Simulation summary

| Compound | Symmetry | Functional | Electronic contribution to the dielectric constant from r2SCAN |
|---|---|---|---|
| perovskite ZnNaF₃ | - | r²SCAN | 2.20 |
| orthorhombic GaZnAsS | Pmn2₁ | r²SCAN | 7.91 |
| InB3O6 | C2 | r²SCAN | 2.66 |
| tetragonal Sr₈As₅I | I4̄ | r²SCAN | 7.49 |
| scheelite-type ZrGeO₄ | - | r²SCAN | 4.54 |
| monoclinic Hf₇TiC₁₆N₃₂ | C2 | r²SCAN | 4.36 |
| Be15SnTe8S8 | C2 | r²SCAN | 6.97 |
| rhombohedral MoCa₃O₆ | R3̄ | r²SCAN | 4.00 |